{"compound": "MgCd2Zn2S5", "space_group": "R3m", "system": "at 2 GPa", "method": "WC", "V/N [A^3/atom]": 22}
{"compound": "C14 NbMn2", "method": "PBEsol", "V/N [A^3/atom]": 13}